Formula & Space group & System & Method & Remark & E$_{form}$ [eV] \\
\hline
AuMgKSe$_2$ & P2/c, no. 13 & $\mathrm{Va_{Mg}}^{0}$ center, 30-atom supercell, referenced to the pure elements & PET-OMat-S (machine-learned potential) & - & 3.80 \\
MnFe14Zn & Cmmm & neutral Fe vacancy (site 4 of 6), 32-atom cell, from the pure elements & r2SCAN+rVV10 & doubtful: it includes the strain energy of another functional's geometry & 2.37 \\
Zn$_4$HgSe$_2$Te$_3$ & Cm, no. 8 & $\mathrm{Va_{Se}}^{0}$ center (next to 1 Hg and 3 Zn), 30-atom supercell, referenced to the pure elements & GGA-PBEsol & - & 1.70 \\
GaAgAu$_5$ & P4/mmm, no. 123 & $\mathrm{Va_{Ag}}^{0}$ center, 28-atom supercell, referenced to the pure elements & HSE06 & doubtful: it includes the strain energy of another functional's geometry & 0.69 \\
InMg$_8$ & I4/mmm, no. 139 & $\mathrm{N_{i}}^{0}$ center, 27-atom cell, Mg-rich growth conditions & GGA-PBEsol & - & -1.29 \\
Ca2Pt3PdGe4 & P-4m2 & neutral Pd-on-Pt antisite (4-fold site), 30-atom cell, from the pure elements & PET-MAD-S 1.6 (machine-learned potential) & - & 0.26 \\
Al$_6$Pt$_2$TaTi$_3$ & Imm2, no. 44 & $\mathrm{Va_{Ti}}^{0}$ center (next to 10 Al and 2 Ti), 24-atom supercell, referenced to the pure elements & HSE06 & doubtful: it includes the strain energy of another functional's geometry & 2.64 \\
In7GaSe5S3 & P3m1 & neutral S vacancy (site 3 of 3), 48-atom cell, from the pure elements & rVV10 & - & 2.42 \\